First-principles data

Within DD-PBE0 on HSE06 geometries, a selenium–gold defect pair (Se(Si)–Au(Si)) in diamond cubic Si [Fd3̄m] (charge +2, spin 1/2, about Cs symmetry, nucleus: Se with 3 Si at 2.43 Å and 1 Au at 2.71 Å, part of the defect, 4.18 Å from the atom with the most spin) is found to have a N↑ − N↓ in the atom's Voronoi cell of 0.009 electrons.
A zirconium–magnesium defect pair (Zr(Al)–Mg(Al)) in corundum (Al₂O₃) (charge +1, spin 1/2, about C1 symmetry, nucleus: Al with 6 O at 1.85 to 1.95 Å, 3.28 Å from the atom with the most spin) was studied in DD-PBE0 on HSE06 geometries, where its N↑ − N↓ in the atom's Voronoi cell equals -0.001 electrons.
A nitrogen–indium defect pair (N(O)–In(Hf)) in monoclinic HfO₂ (charge +1, spin 1/2, on the O site with 3 Hf at a mean 2.08 Å, about C1 symmetry, nucleus: Hf with 6 O at 2.05 to 2.24 Å and 1 N at 2.25 Å, 2.25 Å from the atom with the most spin) was studied in DD-PBE0 on HSE06 geometries, where its N↑ − N↓ in the atom's Voronoi cell equals -0.005 electrons.
Within HSE06, a scandium–lanthanum defect pair (Sc(Zr)–La(Zr)) in monoclinic ZrO₂ [P2₁/c] (charge -1, spin 1/2, about C1 symmetry, nucleus: Sc with 7 O at 2.03 to 2.66 Å, part of the defect, 2.04 Å from the atom with the most spin) (remark: this charge is never the stable one) is found to have a N↑ − N↓ in the atom's Voronoi cell of -0.012 electrons, a s contribution to the site's PAW-sphere spin magnetisation of -0.001 electrons, a net p-electron spin within the atom's projector augmented-wave sphere of -0.002 electrons and an integrated d spin density inside the atomic PAW sphere of -0.011 electrons.